ordered Ba0.5Sr0.5PbSe2 [P2/m] | TASK | hole mass (harmonic mean over directions): 0.408 m_e
C6H11F6N2P [P21/c] | HSE06+D3(BJ) (remark: doubtful) | hole mass (harmonic mean over directions): 7.640 m_e
Ba3La3LuO9 [R3] | SCAN+rVV10 | hole mass (harmonic mean over directions): 1.542 m_e
HfZr2S3Se3 [R3], -1.5% uniaxial strain along [11-20] | r2SCAN+D3(BJ) | hole mass (harmonic mean over directions): 0.321 m_e | energy relative to the unstrained cell: 2.206 meV/atom | uniaxial stress, positive in tension: -1.906 GPa
NiAs-type baria [P63/mmc], -3% biaxial strain in the (10-10) plane | PBEsol (remark: doubtful: two programs disagree under PBEsol) | hole mass (harmonic mean over directions): 0.879 m_e
calcite-type iron(III) borate | PBEsol | hole mass (harmonic mean over directions): 0.860 m_e | largest spin moment on one atom: 3.805 μB [measured: ordered moment 4.7 μB (for Fe, 77 K)]
Fr2AsOF5 [I4mm], at 6 GPa | r2SCAN+D3(BJ) | hole mass (harmonic mean over directions): 1.641 m_e
CdI3 (cadmium iodide) [C2], +2.4% biaxial strain in the (100) plane | PBEsol | hole mass (harmonic mean over directions): 1.401 m_e | median energy of the optical transitions: 4.619 eV | energy relative to the unstrained cell: 1.409 meV/atom | mean in-plane stress, positive in tension: 0.239 GPa